Calculated properties

DFT-PBEsol predicts that a (0001)-oriented surface of corundum-type diindium trioxide (R$\bar{3}$c) (film 7.3 angstroms in thickness) has a VBM depth below vacuum of 6.77 eV. Experimentally, In2O3 (Ia-3) has an ionisation energy of 8.15 eV.

DFT (LDA) predicts that a sheet of Mn1 P2 S6 Sn1 (C2) (layer count 1) has a VBM depth below vacuum of 5.66 eV.

PBE+D3(BJ) gives a (010)-oriented surface of As5 Ga6 P1 (Cm) (film 6.1 angstroms in thickness) a VBM depth below vacuum of 5.11 eV.

revPBE+D3(BJ) predicts that a (110)-oriented surface of cubic aluminium arsenide (film 12.0 angstroms in thickness) has a VBM depth below vacuum of 5.27 eV. Experimentally, AlAs (F-43m) has an ionisation energy of 6 eV.